DFT results

Task: estimate the RPBE result for a (10-10) slab of hexagonal Ru2B3 (P63/mmc).
Answer: adsorption energy of H by RPBE -0.377 eV

Q: What does r2SCAN+rVV10 give for triclinic Re3Se4Cl (P-1)?
A: The magnetic moment is 0.00 μB/atom.

Q: What does r2SCAN+U give for orthorhombic BaYFeO4 (Pnma)?
A: The density is 5.97 g/cm³ and the energy above competing phases is -19 meV/atom.

Q: What does r2SCAN give for the (110) surface of Sr24Hf5VO36 (P-1)?
A: The ionization potential is 2.22 eV.

Q: What does r2SCAN give for tetragonal La2ZnO4 (P42/ncm)?
A: The density is 6.86 g/cm³, the energy above competing phases is 56 meV/atom and the cohesive energy is 5.99 eV/atom.

Q: What does r2SCAN give for orthorhombic W2NiB2 (Immm)?
A: The shear modulus is 210 GPa and the Young's modulus is 524 GPa.

Q: What does r2SCAN give for monoclinic MnGa4O8 (C2/m)?
A: The volume is 10.8 Å³/atom.

Task: estimate the r2SCAN result for the (110) surface of Gd3Ni6Ga2 (Im-3m).
Answer: surface energy 1.37 J/m2

Q: What does r2SCAN give for the (321) surface of V5Ge3 (I4/mcm)?
A: The surface energy is 1.99 J/m2.

Task: estimate the r2SCAN result for a (001) slab of orthorhombic Pt2Ga (Pmma).
Answer: surface energy 1.67 J/m2

Q: What does r2SCAN give for tetragonal La2Ni4CuGe3 (P4mm) (remark: the magnetic order is undecided)?
A: The magnetic moment is 0.08 μB/atom.

Task: estimate the r2SCAN result for hexagonal NaLaSn (P63/mmc).
Answer: volume 30.6 Å³/atom